Calculations on CF2 adsorbed on bare monoclinic ZrO2(-111) (coverage 0.75 per nm², intact) with r2SCAN+rVV10 (remark: partly dissociated, with a bond stretched by over 18%; at best metastable, as a reacted form is lower in r2SCAN+rVV10; a bond of the surface opens) yield a shortest C_ads–Zr_surf bond distance of 2.42 angstrom, a shortest F_ads–Zr_surf bond distance of 2.33 angstrom, a shortest C_ads–O_surf bond distance of 1.36 angstrom and a maximum change in C–F bond length upon adsorption of 0.250 angstrom.